DFT results

When the neutral point defect N<sub>C</sub> (next to 3 Ti and 3 W) in WTi<sub>4</sub>C<sub>4</sub>N (space group R-3m, #166) (cell size N<sub>atoms</sub> = 40) is calculated with SG4, the density of states within about 0.4 eV of the Fermi level is 0.285 states/eV per atom.